DFT results

[PET-MAD-S 1.6 (machine-learned potential)] Zr4InN3 (P63/mmc), neutral N monovacancy (VN) (site 1 of 2), 48-atom cell, from the pure elements: energy of formation = 3.12 eV
[DFT-HSE06] YRh6Si4 (P-6m2), neutral Si vacancy (9-fold site), 33-atom cell, from the pure elements (remark: doubtful: it includes the strain energy of another functional's geometry): energy of formation = 5.02 eV